r2SCAN meta-GGA gives Y$_{2}$CuGaGe$_{2}$ (No. 25) a Ga 4p orbital occupancy per atom of 2.3, a centre of gravity of the occupied Ga 4p states with respect to the Fermi energy of -3.74 eV, a Ge 4s orbital occupancy per atom of 1.3, a centre of gravity of the occupied Ge 4s states with respect to the Fermi energy of -9.25 eV, a Ge 4p orbital occupancy per atom of 3.2 and a centre of gravity of the occupied Ge 4p states with respect to the Fermi energy of -3.09 eV.

r2SCAN meta-GGA predicts that Na$_{2}$SO$_{4}$ (No. 63) has a S 3p orbital occupancy per atom of 1.2, a sulfur 3p band centre (filled states only, valence band top at zero) of -6.00 eV, an O 2p orbital occupancy per atom of 5.0 and an oxygen 2p band centre (filled states only, valence band top at zero) of -2.66 eV.